r²SCAN+D3(BJ) predicts that BaZnOSe (space group P63mc) (on the lattice of BaZnOS) (remark: without LO-TO splitting) has a highest-frequency Γ mode without LO–TO splitting of 625 cm^-1. PBEsol gives Ta5Ru (space group Cmmm) (remark: without LO-TO splitting) a highest-frequency Γ mode without LO–TO splitting of 201 cm^-1. r2SCAN predicts that Nb2Se5 (space group C2/c) (remark: without LO-TO splitting) has a highest-frequency Γ mode without LO–TO splitting of 296 cm^-1. rVV10 predicts that TiSnS2Se2 (space group Pm) (at 6 GPa) (remark: without LO-TO splitting) has a highest-frequency Γ mode without LO–TO splitting of 326 cm^-1.